DFT results

* trigonal Al8YLa3 (#156): DFT-r2SCAN phonon-limited resistivity at 300 K 61.8 μΩ cm
* orthorhombic Ti3C (#71): DFT-PBEsol phonon-limited resistivity at 300 K 56.6 μΩ cm